DFT results

crystal  symmetry  system  theory  result
Co(001) surface  Fm-3m, no. 225  5.2 Å film  DFT-PBEsol  mean nearest-neighbour distance 2.422 Å; film thickness t from the outermost nuclear positions 3.389 Å; shortest interatomic contact 2.422 Å
Sn2SiGe3  P3m1  In substituting for Sn (site 2 of 2), 25% In  DFT-PBE  density of states within about 0.4 eV of the Fermi energy 0.187 states/eV per atom
Sn4As3(10-11) surface  R-3m, no. 166  3.6 Å film  DFT-PBE  E_vac − EF 4.39 eV
Cu3Zn2Pd  P-3m1  -  MS2  atomic volume 12.6 Å³ per atom